Simulation summary

TASK predicts that Sc2FeCo3 (R-3m) (+1.6% biaxial strain in the (0001) plane) has an average DOS within approximately ±0.2 eV of the Fermi level of 0.627 states/eV per atom, an electron spin polarization in an energy window around EF of -58.75 % and a highest spin magnetic moment among all atomic sites of 2.676 μ_B.